an optimally tuned hybrid (PBE-based, with a spin-orbit correction) run on S4Sn3Sr in Pm finished: theoretical difference between the minimum direct gap and the fundamental gap with the optimally tuned hybrid functional = 0.00 eV
DFT (r2SCAN) run on Pd2Sc5 in Cccm finished: electrical resistivity of a square nanowire 8 nm wide at 300 K (r2SCAN, with any SOC correction) = 102.3 micro-ohm cm, τ_Drude(300 K) = 9.5 fs, r2SCAN Ziman electron-phonon resistivity at 77 K, SOC-corrected where applicable = 17.30 micro-ohm cm, r2SCAN plasma frequency = 2.28 eV, r2SCAN phonon-limited temperature coefficient of resistivity α at 300 K with any correction for spin-orbit coupling = 0.356 % per K, maximum-to-minimum directional resistivity ratio from r2SCAN with any spin-orbit coupling correction = 1.68